Calculations on Rb2CaCl4 (I4/mmm) with vdW-DF-cx yield an effective mass of electrons of 0.43 m0.
Calculations on Ba2RuTaO6 (Fm-3m) with GGA-PBEsol yield a density of states within about 0.2 eV of the Fermi energy of 0.364 states/eV per atom, a spin polarisation of the electronic states near the Fermi level of -70.47 %, a polycrystalline shear modulus in the Voigt-Reuss-Hill approximation of 96.11 GPa, a VRH-averaged elastic modulus E of 246.3 GPa, a c11 of 353.5 GPa and a c12 of 104.9 GPa.
With HSE12s+SOC, we obtain for Mg4PdGa (No. 97) a V/N of 19 Å3/atom.
Calculations on SrSnN2 (No. 122) with GGA-PBEsol (remark: doubtful) yield an average high-frequency dielectric constant of 6.535 and an orientationally averaged refractive index in the long-wavelength limit of 2.556.
Calculations on orthorhombic zinc monoarsenide (at 12 gigapascals) with r²SCAN yield a longest As bond length in the first coordination shell of 2.566 Å and a dilatation ΔV/V of -11.66 %.
With r²SCAN, we obtain for In6P3SbAs2 (Cm) a lowest zone-center optical phonon frequency (negative if imaginary) of 36.44 cm-1.
With BEEF-vdW, we obtain for YInGa (No. 156) (with the lattice vectors of LaInGa) a density of states within about 0.2 eV of the Fermi energy of 0.456 states/eV per atom and an average Fermi velocity of 5.596 10⁵ m/s.
Calculations on Ti3MoCuNi (I4/mmm) (+1% biaxial strain in the (110) plane) with EAM (force field) yield a V/N of 15 Å3/atom.
With LDA, we obtain for Mg2ScZn (P4mm) a V/N of 19 Å3/atom.
Calculations on TiTa3Si2 (No. 42) with r²SCAN yield a lowest zone-center optical phonon frequency (negative if imaginary) of 115.5 cm-1.
Calculations on Hf2TaW2N5 (No. 156) with GGA-PBEsol yield a density of states within about 0.2 eV of the Fermi energy of 0.291 states/eV per atom, a polycrystalline shear modulus in the Voigt-Reuss-Hill approximation of 195.7 GPa, a VRH-averaged elastic modulus E of 489.3 GPa, a c11 of 592.4 GPa, a c12 of 192.8 GPa and a c13 of 163.9 GPa.
Calculations on In2AlN2Sb (P3m1) with optB88-vdW (remark: doubtful: it includes the strain energy of another functional's geometry) yield a ΔHf of -0.2 eV per atom.
With HSE06+D3(BJ), we obtain for Sn3S5Se (No. 157) (+1.5% (0001) biaxial strain) (remark: without LO-TO splitting) a highest Γ-point phonon frequency of 335 cm-1.
With HISS, we obtain for potassium metagallate (No. 194) (with the lattice vectors of KScO2) a calculated Eg (direct) of 4.917 eV.
With HSE, we obtain for Cs2RbZn3H9 (R-3m) a calculated electronic band gap of 0.7 eV.
Calculations on LaTeCl (No. 129) with QSGW yield a calculated electronic band gap of 1.7 eV.
With AFQMC, we obtain for Ca2SeF2 (No. 69) an atomization energy per atom of 4.996 eV per atom.
Calculations on BaSrCa2P2O (No. 107) with MACE-MPA-0 (machine-learned potential) yield a ΔHf of -1.7 eV per atom.
With SevenNet-0 (machine-learned potential), we obtain for ZrMo3CN (No. 44) a V/N of 13 Å3/atom.
With rev-vdW-DF2, we obtain for PbAs2S4 (No. 166) a calculated electronic band gap of 0.6 eV.
With CHGNet 0.3.0 (machine-learned potential), we obtain for Si3C (No. 44) (-1.5% (001) biaxial strain) (remark: without LO-TO splitting) a highest Γ-point phonon frequency of 782 cm-1.
With HSE, we obtain for BeMn3Te4 (No. 156) (remark: not the ground state) a maximum local spin moment of 4.538 μ_B.
With r²SCAN, we obtain for HfTiPd6Zn4 (No. 139) (remark: doubtful: the cell and its end members may not have kept one structure) a ΔE_mix vs. P4/mmm TiPd3Zn2 and P4/mmm HfPd3Zn2 of 6.957 meV per atom.
With MS2, we obtain for W3Ru5 (No. 187) a density of states within about 0.2 eV of the Fermi energy of 0.881 states/eV per atom.
Calculations on Ta4CoSi (I422) with GAM yield a V/N of 16 Å3/atom.
With SG4, we obtain for double perovskite Sr2AlTaO6 (Fm-3m) (remark: without LO-TO splitting) a highest Γ-point phonon frequency of 856 cm-1.
Calculations on zinc hexafluorozirconate (No. 148) (uniaxially strained by +1.6% along [0001]) with r²SCAN yield a V/N of 16 Å3/atom.
Calculations on HfTiSi (No. 139) with r2SCAN+SOC yield a V/N of 17 Å3/atom.
With AM05, we obtain for Na2BaPtO4 (No. 119) a density of states within about 0.2 eV of the Fermi energy of 1.253 states/eV per atom.
With r2SCAN0, we obtain for FrAlO2 (Fd-3m) a calculated Eg (direct) of 7.073 eV.
With PET-OMat-S (machine-learned potential), we obtain for Y2Ag2ZnHgGa4 (C222) a polycrystalline shear modulus in the Voigt-Reuss-Hill approximation of 28.09 GPa, a VRH-averaged elastic modulus E of 74.99 GPa, a Poisson's ratio (Voigt–Reuss–Hill average) of 0.335, a longitudinal sound velocity vl (polycrystalline) of 3.816 km/s, a polycrystalline transverse sound velocity of 1.902 km/s and a Debye temperature from elastic constants of 233.8 K.
With HSE, we obtain for V4AlC2P (No. 187) a density of states within about 0.2 eV of the Fermi energy of 0.309 states/eV per atom.